Task: estimate the r²SCAN+rVV10 result for Tl2TiBr5Cl in #107.
Answer: avg. Bader charge (Tl) 0.77 e, avg. Bader charge (Ti) 1.97 e, avg. Bader charge (Br) -0.58 e and avg. Bader charge (Cl) -0.63 e

Task: estimate the r2SCAN result for Fe2MnGa in Immm.
Answer: avg. Bader charge (Fe) -0.02 e, avg. Bader charge (Mn) 0.28 e and avg. Bader charge (Ga) -0.25 e

Q: What does r²SCAN+rVV10 give for C9H7NS2 in #14?
A: The avg. Bader charge (C) is 0.01 e, the avg. Bader charge (H) is 0.13 e, the avg. Bader charge (N) is -1.32 e and the avg. Bader charge (S) is 0.15 e.

Q: What does r2SCAN give for Ba5Ta2O9Cl2 in #194?
A: The avg. Bader charge (Ba) is 1.61 e, the avg. Bader charge (Ta) is 2.90 e, the avg. Bader charge (O) is -1.35 e and the avg. Bader charge (Cl) is -0.85 e.

Q: What does r2SCAN give for Ag2GaSe2S in #9?
A: The avg. Bader charge (Ag) is 0.41 e, the avg. Bader charge (Ga) is 1.13 e, the avg. Bader charge (Se) is -0.61 e and the avg. Bader charge (S) is -0.74 e.

Q: What does r²SCAN+rVV10 give for La2In3Bi3 in Pmmm?
A: The avg. Bader charge (La) is 1.36 e, the avg. Bader charge (In) is -0.25 e and the avg. Bader charge (Bi) is -0.66 e.

Task: estimate the r2SCAN result for intermetallic Rh6Pt in #12.
Answer: avg. Bader charge (Rh) 0.05 e and avg. Bader charge (Pt) -0.32 e

Task: estimate the r2SCAN result for scandium silver sulfide (Sc3AgS) in #62.
Answer: avg. Bader charge (Sc) 1.34 e, avg. Bader charge (Ag) -2.25 e and avg. Bader charge (S) -1.76 e

Task: estimate the r²SCAN+rVV10 result for BiAsS3 in Pnma.
Answer: avg. Bader charge (Bi) 1.34 e, avg. Bader charge (As) 0.91 e and avg. Bader charge (S) -0.75 e

Task: estimate the r²SCAN+rVV10 result for C12H12CuN4O4 in C2/c.
Answer: avg. Bader charge (Cu) 1.19 e, avg. Bader charge (C) 0.54 e, avg. Bader charge (O) -1.24 e, avg. Bader charge (N) -1.32 e and avg. Bader charge (H) 0.21 e

Q: What does r²SCAN+rVV10 give for C19H16N2O in #2?
A: The avg. Bader charge (C) is 0.15 e, the avg. Bader charge (H) is 0.06 e, the avg. Bader charge (O) is -1.22 e and the avg. Bader charge (N) is -1.27 e.

Task: estimate the r2SCAN result for intermetallic Sc4MgNi in #216.
Answer: avg. Bader charge (Sc) 1.00 e, avg. Bader charge (Mg) -0.62 e and avg. Bader charge (Ni) -2.81 e